Simulation summary

Task: estimate the r2SCAN result for a Ga atom (bonded to 4 O; 3.48 Å from the defect) at an O vacancy (charge +2; the missing O was bonded to 1 In and 2 Ga; nearest metals In at 2.1 Å, Ga at 2.3 Å, Ga at 2.5 Å, Ga at 2.6 Å and Ga at 3.5 Å) in amorphous InGaZnO_x (In/Ga/Zn molar ratio 2/3/1) (remark: such values missed their lab check; a learned potential made the glass).
Answer: ⁷¹Ga C_Q -23.7 MHz and quadrupolar asymmetry parameter η_Q 0.82

Task: estimate the LAK result for L12 LaPd3 (crystal structure from r2SCAN).
Answer: v_F (Fermi-surface average) 8.30 ×10⁵ m/s

Task: estimate the r2SCAN result for an In atom (neighbours O at 2.09, 2.17, 2.21, 2.31 and 2.32 Å; H at 1.86 Å; nearest metal Ga at 2.91 Å; 1.86 Å from the defect) at interstitial H (charge -1; as H on metal; nearest metals In at 1.9 Å, In at 2.0 Å, Zn at 2.8 Å, In at 2.9 Å and Ga at 3.2 Å) in amorphous InGaZnO_x (In/Ga/Zn molar ratio 1/4/1) (remark: such values missed their lab check, which had only other elements; a learned potential made the glass; usually not the lowest form at this charge; the sign means little, as η is near 1).
Answer: nuclear quadrupole interaction constant C_Q(¹¹⁵In) -206 MHz and quadrupolar asymmetry parameter η_Q 0.91

Task: estimate the transition-state theory on HSE06-D3(BJ)//r2SCAN+rVV10 result for the reaction O-SiMe3* + InMe3 → O-InMe2* + SiMe4 (inhibitor's displacement; following O-H* + SiMe3(NMe2) → O-SiMe3* + HNMe2; the grafted Si is bonded to one O of the surface) on α-cristobalite SiO2(101) with single silanols (one OH per surface Si) at 4.9 per nm² (A = 1.63 nm² per surface cell) (remark: not checked against measurements).
Answer: log₁₀ of the first-order rate constant for reaction from the adsorbed state, in s⁻¹, at 100 °C -18.3, log₁₀ of the first-order rate constant for reaction from the adsorbed state, in s⁻¹, at 200 °C -11.8, log₁₀ of the first-order rate constant for reaction from the adsorbed state, in s⁻¹, at 300 °C -7.5 and log₁₀ of the first-order rate constant for reaction from the adsorbed state, in s⁻¹, at 400 °C -4.5

Q: What does PBEsol ΔSCF on r2SCAN+rVV10 geometries give for a Si atom (in C3H9Si; bonded to 3 C, and to O of the surface) of reacted SiMe3Cl (split into C3H9Si (on O) and Cl (on Hf)) on monoclinic HfO2(001) hydroxylated to 7.6 bridged OH groups/nm² (adsorbed at an areal density of 0.95/nm²) (remark: its lab check passed, but had no case like this; other products may be lower)?
A: The E_B(Si 2p3/2) (adsorbate-free surface E_vac = 0, calibrated to one experimental line) is 105.82 eV.

Q: What does PBEsol ΔSCF on r2SCAN+rVV10 geometries give for a surface Ru atom (bonded to O and 9 Ru, and to 2 C of the adsorbate; 0.9 Å below the adsorbate-free surface's top heavy atom; one of 3 alike) beside intact adsorbed benzene on O-precovered Ru(0001) (0.25 ML, hcp sites, 2×2) (adsorbed at an areal density of 0.99/nm²) (remark: its lab check passed, but had no case like this)?
A: The binding energy E_b of the ruthenium 3d5/2 level with respect to the Fermi energy after calibration to one experimental line is 280.08 eV and the Ru 3d5/2 chemical shift referenced to the substrate's own Ru 3d5/2 line is 0.09 eV.

Task: estimate the rev-vdW-DF2//r2SCAN+rVV10 result for N2H4 on 1L h-BN, free-standing (undissociated, 0.74 molecules/nm²) (remark: not checked against measurements).
Answer: adsorption energy, defined as E(adsorbate/surface) − E(surface) − E(free adsorbate) -0.21 eV

Task: estimate the r2SCAN+rVV10 result for bis(ethylcyclopentadienyl)ruthenium adsorbed on a full inhibitor layer of bis(dimethylamino)dimethylsilane (bound by SiMe2(NMe2)2 + H* → SiC4H12N* + C2H7N; 1.8 per nm²), less one molecule per cell, on a-Al2O3 (7.2 OH/nm²) (A = 1.11 nm² per cell) (remark: not checked against measurements; one patch of a glass that a learned potential made; the slab has a lower form).
Answer: molecular adsorption energy (negative if bound) -1.17 eV

Task: estimate the r2SCAN result for the point defect H_i in cubic Y2O3 (Ia-3) (charge -1, C3 symmetry, atom: the defect's H, with 4 Y and 6 O as neighbours).
Answer: largest eigenvalue of the on-site force-constant matrix (all other atoms held fixed) 4.69 eV/Å², on-site force constant along the intermediate principal axis (all other atoms fixed) 4.66 eV/Å², smallest eigenvalue of the on-site force-constant matrix with all other atoms held fixed 3.49 eV/Å² and E_ZP(H) − E_ZP(D) in the harmonic approximation 58 meV

Task: estimate the r2SCAN result for interstitial oxygen (O_i) diffusion in Zr (P6_3/mmc) (at the top of the highest barrier on the 3D diffusion pathway, 3 Zr neighboring O).
Answer: lower vibrational energy ħω of O perpendicular to the migration path (host atoms fixed) 61 meV and ħω of O (stiffer of two modes perpendicular to the path, fixed host) 67 meV

Task: estimate the r2SCAN result for a Ga atom (neighbours O at 1.84, 1.85 and 1.86 Å; H at 1.62 Å; nearest metal Zn at 2.97 Å; 1.62 Å from the defect) at an O vacancy holding one H (charge 0; as H on metal; the missing O was bonded to 2 In and 1 Ga; nearest metals In at 1.9 Å, Ga at 2.0 Å, In at 2.2 Å, Zn at 3.9 Å and Zn at 3.9 Å) in reduced-density amorphous InGaZnO4 (ρ = 5.53 g cm⁻³) (remark: a learned potential made the glass; this form is never the stable one in HSE06).
Answer: atomic s spin population ρ_s in the PAW sphere 0.009 electrons, p contribution to the atom's net spin in its projector augmented-wave (PAW) sphere 0.022 electrons and spin-up minus spin-down d occupation in the atom's PAW sphere 0.003 electrons

Task: estimate the PBE0-D3(BJ) result for the gas-phase reaction Al(CH3CH(CH3)O)(C2H5)2 → Al(C2H5)2(CH3) + CH3CHO (remark: not checked against measurements).
Answer: reaction enthalpy at 298 K 178.9 kJ mol⁻¹ and ΔS_rxn (298 K, 1 bar) 191 J/(mol K)

Task: estimate the harmonic transition-state theory on rev-vdW-DF2 result for the reaction TiCpNCl2* → TiCpNCl* + Cl* on N/Ti-terminated TiN(100) (remark: this method missed its lab check on barriers).
Answer: log10 k_fwd (s⁻¹) at 200 °C 6.2, log10 k_fwd (s⁻¹) at 300 °C 7.2, log10 k_fwd (s⁻¹) at 400 °C 7.9 and log10(k_rev/s⁻¹) at 300 °C, per site at unit coverages 5.3

Task: estimate the r2SCAN-D4//ωB97X-D3(BJ) result for MoO2Cl⁻ formation by electron attachment to gas-phase MoO2ClBr with loss of a neutral bromine atom (remark: not checked against measurements; a ground state's spin is unsure).
Answer: thermochemical onset at 0 K 1.46 eV

Q: What does HSE06-D3(BJ)//r2SCAN+rVV10 give for the reaction ZnCl2(TMEDA)* + 2 H* (on O) → Zn vacancy holding 2 H + ZnCl2(TMEDA)(g) (TMEDA = tetramethylethylenediamine) at a top Zn atom (originally bonded to 3 O) on pristine wurtzite ZnO(10-10) (surface area of 1.34 nm² per cell) (remark: not checked against measurements; a state may be metastable)?
A: The desorption energy of the volatile etch product is 3.03 eV.

Q: What does a collision-limit estimate on PBE0-D3(BJ) give for the gas-phase reaction [In(OiPr)]2 → 2 In(OiPr) (remark: not checked against measurements)?
A: The log10(k∞,max/s⁻¹) at 200 °C is 3.6, the log10(k∞,max/s⁻¹) at 300 °C is 6.4 and the log10(k∞,max/s⁻¹) at 400 °C is 8.4.

Q: What does PBEsol (partly with r2SCAN force constants) + T-matrix and Boltzmann transport give for the point defect Co_Si in diamond cubic Si (Fd-3m) (q = +1, defect density 1×10²⁰ cm⁻³, without phonon-carrier scattering) (remark: the same calculation in r2SCAN missed its lab check on dopants that give free carriers; from a small supercell, whose images affect the defect strongly; sensitive to a small gap between the defect's levels)?
A: The average phonon-defect scattering rate at 1 THz due to the mass difference only is 0.042 ns⁻¹, the average phonon-defect scattering rate at 1.5 THz due to the mass difference only is 0.25 ns⁻¹, the average phonon-defect scattering rate at 2 THz due to the mass difference only is 1.1 ns⁻¹, the average phonon-defect scattering rate at 3 THz due to the mass difference only is 27 ns⁻¹, the average phonon-defect scattering rate at 4 THz due to the mass difference only is 40 ns⁻¹ and the average phonon-defect scattering rate at 6 THz due to the mass difference only is 24 ns⁻¹.

Q: What does RPBE on r2SCAN geometries give for the midpoint of the slip by 1/2[1-11] on (110) in a random bcc Mo0.917Nb0.083 alloy (without segregation) (remark: not checked against measurements)?
A: The generalized stacking fault energy is 1422 mJ/m².

Q: What does HSE06 (partly with r2SCAN force constants) + T-matrix and Boltzmann transport give for the point defect Pt_Mg in rocksalt MgO (q = +2, defect density 1×10²⁰ cm⁻³, RTA at 300 K, without phonon-carrier scattering) (remark: the same calculation in r2SCAN missed its lab check on dopants that give free carriers; the defect's scattering is probably a little low)?
A: The frequency up to which the spectral thermal conductivity integrates to 50% of κ_lat is 6.9 THz and the mean free path below which phonons carry 50% of the heat is 20 nm.

Task: estimate the r2SCAN+rVV10//rev-vdW-DF2 result for AlH(CH2CHCH2) adsorbed on Al/Rh-terminated RhAl(110) (remark: the same calculation in rev-vdW-DF2 missed its lab check).
Answer: formation energy relative to Al(s), CH4(g) and H2(g) 1.33 eV

Q: What does B3LYP-D4/C-PCM give for the second transition state in the aqueous cleavage of the Si-O bond of Si(CH3)2(OH)-OSiH3 (a cluster model of a low-k organosilicate) by water (3 further explicit waters, in pure water, associative path; at this point: Si-O breaks and 2 H transfers)?
A: The Si–O distance to the leaving group is 1.988 angstrom and the imaginary frequency magnitude is 466 cm⁻¹.

Task: estimate the rev-vdW-DF2//r2SCAN+rVV10 result for the reaction O-H* + Hf(NMe2)4 → O-Hf(NMe2)3* + HNMe2 (first ligand exchange) on GaAs(110) fully covered by OH on the top Ga sites and H on the top As sites, one per site (A = 1.35 nm² per surface cell) (remark: not checked against measurements).
Answer: adsorption energy before reaction (negative if bound) -1.06 eV, energy of reaction between isolated reactants and isolated products -1.22 eV, reaction energy excluding product desorption (separated reactants to adsorbed products) -1.81 eV and E_des of the gaseous product 0.59 eV

Task: estimate the PBE0-D3(BJ) result for gaseous Ag(hfac) (hfac: hexafluoroacetylacetonato).
Answer: dipole moment 4.75 D, ε_HOMO -7.44 eV, calculated HOMO-LUMO energy gap 4.45 eV, E_ZPE 174.4 kJ mol⁻¹, molar entropy under standard conditions of pressure, 298 K 490 J/(mol K) and harmonic IR peak position of the most intense band 1191 cm⁻¹

Q: What does r2SCAN give for the point defect As_N in β-Si3N4 (q = +2, N site (3 × Si, 1.73 Å))?
A: The average partial charge from Bader analysis of 3 nitrogen atoms 3.2 Å away from the defect center is -2.30 e.